We ran B3LYP-D4/C-PCM with 12 explicit outer waters on the aqueous [InBr(H2O)5]²⁺ ion (S = 0 state in an octahedral environment) and found that its mean length of the In–Br bonds is 2.603 Å, its average In–Ow bond distance is 2.225 Å, its number of hydrogen bonds accepted from the solute by outer-shell water molecules is 10 and its number of H-bonds accepted from outer-shell waters is 3.